DFT results

lithium calcium germanate(100) surface in I-42m, no. 121, film thickness 7.7 Å
functional: DFT-PBE
remark: doubtful: it includes the strain energy of another functional's geometry
surface energy per unit area: 0.97 J m-2

Li5Al4(11-20) surface in P-3m1, no. 164, film thickness 8.9 Å
functional: SevenNet-0 (machine-learned potential)
surface energy per unit area: 0.72 J m-2

In2PAs(11-20) surface in R3m, no. 160, film thickness 8.6 Å
functional: DFT-PBE
surface energy per unit area: 0.49 J m-2

PtNiGeSi(010) surface in Pmc21, no. 26, film thickness 11.8 Å
functional: PET-OMat-S (machine-learned potential)
surface energy per unit area: 1.50 J m-2

triiron aluminide(110) surface in Fm-3m, no. 225, film thickness 8.0 Å
functional: MEAM (force field)
surface energy per unit area: 2.09 J m-2

o-hafnium oxide(010) surface in Pca21, no. 29, film thickness 5.1 Å
functional: rSCAN
remark: doubtful: it includes the strain energy of another functional's geometry
surface energy per unit area: 1.89 J m-2

HfNbAlC(10-10) surface in P-3m1, no. 164, film thickness 5.5 Å
functional: PET-OMAD-S (machine-learned potential)
surface energy per unit area: 2.44 J m-2

ScTaGe4(110) surface in F222, no. 22, film thickness 6.7 Å
functional: DFT-PBE
surface energy per unit area: 1.22 J m-2

fcc nickel hydride(001) surface, film thickness 9.2 Å
functional: DFT-PBE
remark: doubtful: it includes the strain energy of another functional's geometry
surface energy per unit area: 1.35 J m-2

Zr4CAs4(100) surface in I4/mmm, no. 139, film thickness 4.6 Å
functional: PET-OMAD-S (machine-learned potential)
surface energy per unit area: 0.71 J m-2

CuSn4(110) surface in Ccce, no. 68, film thickness 11.3 Å
functional: DFT-PBE
surface energy per unit area: 0.42 J m-2

W3Ge2Si4 in Fmm2, (010) surface, 13.8 Å film
functional: DFT-PBEsol
surface energy per unit area: 2.19 J m-2

arsenopyrite iron arsenic sulfide(001) surface, film thickness 7.9 Å
functional: DFT-PBE
remark: doubtful: it includes the strain energy of another functional's geometry
surface energy per unit area: 1.30 J m-2

wurtzite GaSb in P63mc, (11-20) surface, 4.3 Å film
functional: DFT-PBEsol
surface energy per unit area: 0.44 J m-2

TiNbSi4(110) surface in F222, no. 22, film thickness 4.1 Å
functional: DFT-PBEsol
surface energy per unit area: 2.32 J m-2

D019 Ti3Ga(0001) surface, film thickness 16.1 Å
functional: DFT (LDA)
remark: doubtful: it includes the strain energy of another functional's geometry
surface energy per unit area: 2.26 J m-2

scheelite-type zirconium silicate(001) surface, film thickness 7.8 Å
functional: DFT (LDA)
remark: doubtful: it includes the strain energy of another functional's geometry
surface energy per unit area: 1.37 J m-2

carobbiite (potassium fluoride), (110) surface plane, film thickness 20.6 Å
functional: PET-OMat-S (machine-learned potential)
surface energy per unit area: 0.40 J m-2

murashkoite (iron monophosphide), (100) surface plane, film thickness 5.1 Å
functional: PET-OMat-S (machine-learned potential)
remark: not the ground state
surface energy per unit area: 2.28 J m-2

ScIn3Te4(100) surface in I-42m, no. 121, film thickness 4.1 Å
functional: DFT (LDA)
surface energy per unit area: 0.27 J m-2

Pb5SeTe4(100) surface in C2/m, no. 12, film thickness 19.8 Å
functional: DFT-PBE
surface energy per unit area: 0.29 J m-2

PdNiGe in Amm2, (010) surface, 16.6 Å film
functional: DFT-r2SCAN
remark: doubtful: it includes the strain energy of another functional's geometry
surface energy per unit area: 1.71 J m-2

Ti3CN2 in C2/c, (010) surface, 4.5 Å film
functional: DFT-PBEsol
surface energy per unit area: 3.66 J m-2

nickel monosilicide(010) surface in Pmmn, no. 59, film thickness 11.4 Å
functional: r2SCAN+rVV10
remark: doubtful: it includes the strain energy of another functional's geometry
surface energy per unit area: 2.06 J m-2